According to HSE06, the ordered Mg0.5Cd0.5S(11-20) surface (space group R3m, rhombohedral) (4.1 Å thin film) has a mean nearest-neighbor separation of 2.397 angstrom, a film thickness (nucleus to nucleus) of 2.496 angstrom and a shortest interatomic distance of 2.358 angstrom. According to HSE06, C substituting for N (5-fold site) in Nb4N5 (space group I4/m) (1 in 20) has a N(E) within ~0.4 eV of EF of 0.160 states/eV per atom.